According to AM05, Al$_{2}$LaO$_{6}$Sc (P4/mmm) (shear strain of +2.25% between the [100] and [001] directions) has a hole effective mass m$_{h}$* harmonically averaged over directions of 0.768 m_0, an energy difference ΔE with respect to the unstrained lattice of 2.103 meV/atom and a shear component of the stress tensor of 2.976 GPa.
According to WC, MoNb$_{4}$Ta$_{2}$ (C2/m) (under an applied pressure of 9 GPa) has a near-Fermi-level density of states (DOS, window half-width ≈ 0.2 eV) of 1.092 states/eV per atom.
According to PBEsol, LaTa2Ge2 (I4/mmm) (+1.5% biaxial strain in the (100) plane, other dimensions held) has a near-Fermi-level density of states (DOS, window half-width ≈ 0.2 eV) of 0.342 states/eV per atom, an energy difference ΔE with respect to the unstrained lattice of 7.324 meV/atom and a mean in-plane normal stress in the tension-positive convention of 3.881 GPa.
According to HSEsol, AlCoRuW (Pmmm) has a near-Fermi-level density of states (DOS, window half-width ≈ 0.2 eV) of 0.209 states/eV per atom, a spin polarization P close to the Fermi level of 45.59 % and a largest local magnetic moment (spin contribution) of 1.743 μ_B.
According to SevenNet-0 (machine-learned potential), CdHgSe$_{2}$ (P3m1) has a formation energy from the elements of -0.42 eV atom⁻¹.
At the HSEsol level, C$_{2}$Cr$_{3}$MoNb (Cm) (-2% axial strain in the [001] direction) shows a calculated energy band gap of 0.00 eV.
At the SCAN level, Br$_{4}$I$_{2}$K$_{2}$Ti (C2/m) shows a photon energy at which the absorption coefficient reaches 10 μm⁻¹ of 1.659 eV, an optical reflectance for 589 nm light of 15.40 %, a refractive index at a wavelength of 589 nm of 1.932, an optical constant k at λ = 589 nm of 0.733, a refractive index at a wavelength of 193 nm of 1.763 and an optical constant k at λ = 193 nm of 0.259.
At the MACE-MPA-0+D3(BJ) (machine-learned potential) level, C3H3BrN2O3 (P21/m) (-0.5% biaxial strain in the (100) plane) shows a volume of 13.1 Å³ per atom.
At the LDA level, C$_{4}$HfTi$_{3}$ (Cmmm) (-3% (001) biaxial strain) shows a near-Fermi-level density of states (DOS, window half-width ≈ 0.2 eV) of 0.151 states/eV per atom.
According to HSE06, cesium orthotitanate (C2/m) has a calculated direct gap E$_{g}$,dir of 2.209 eV.
At the PET-OMat-S (machine-learned potential) level, CuIr$_{3}$Si$_{4}$Zr$_{2}$ (P$\bar{4}$m2) shows a G$_{VRH}$ of 44.32 GPa, a modulus of elasticity (Hill average) of 123.1 GPa, a second-order elastic constant C$_{11}$ of 215.8 GPa, a second-order elastic constant C$_{12}$ of 153.8 GPa, a second-order elastic constant C$_{13}$ of 169.0 GPa and a second-order elastic constant C$_{33}$ of 265.2 GPa.
According to PET-OMAD-S (machine-learned potential), BaCuP$_{2}$Sr (Cmc2$_{1}$) (-1% (001) biaxial strain) has an energy difference ΔE with respect to the unstrained lattice of 1.928 meV/atom and a mean in-plane normal stress in the tension-positive convention of -1.143 GPa.
According to WC, Ti2ZrRuN4 (P-6m2) has a near-Fermi-level density of states (DOS, window half-width ≈ 0.2 eV) of 0.683 states/eV per atom.
At the PBEsol level, Ba6SiGeO2 (I-42m) (+3% uniaxial strain along [110]) shows an energy difference ΔE with respect to the unstrained lattice of 4.355 meV/atom and a σ (uniaxial, tension positive) of 1.603 GPa.
According to r²SCAN, MgVF6 (C2/m) (+1% biaxial strain in the (100) plane) has a total magnetic moment per atom of 0.12 μB per atom.
At the HSE06+D3 level, C30H18 (P21/c) (at 6 GPa) shows a conduction-band effective mass of 1.27 m_0.
At the r²SCAN level, La$_{4}$Ni$_{3}$O$_{10}$Pt (P$\bar{1}$) (-1% (001) biaxial strain) shows a total magnetic moment per atom of 0.22 μB per atom.
According to HSE06, AgNbO$_{6}$W (P$\bar{4}$2$_{1}$m) has a formation energy from the elements of -2.05 eV atom⁻¹.
According to MS-B86bl, V5Mo3 (P4/mmm) (+2.4% uniaxial strain along [001]) has a near-Fermi-level density of states (DOS, window half-width ≈ 0.2 eV) of 1.074 states/eV per atom.
According to MACE-MPA-0 (machine-learned potential), O$_{3}$SnTi (I4/m) has a formation energy from the elements of -2.47 eV atom⁻¹.
As measured, MnPd (CuAuI type, P4/mmm) has an ordered moment of 4.4 μB (for Mn, 298 K, neutron diffraction). At the r²SCAN level, CuAu-I-type MnPd shows a near-Fermi-level density of states (DOS, window half-width ≈ 0.4 eV) of 0.324 states/eV per atom and a largest local magnetic moment (spin contribution) of 4.137 μ_B.
According to LDA, Ba$_{2}$O$_{9}$PbScTi$_{2}$ (P$\bar{3}$m1) has a near-Fermi-level density of states (DOS, window half-width ≈ 0.4 eV) of 0.555 states/eV per atom.
At the rVV10 level, palladium diselenide (C2/c) shows a K$_{0}$ of 54 GPa.
As measured, SnO2 (P42/mnm) has an electron mass of 0.3 m_e (density-of-states). At the HSE06 level, stannic oxide (P2$_{1}$/c) shows a conduction-band effective mass of 0.26 m_0.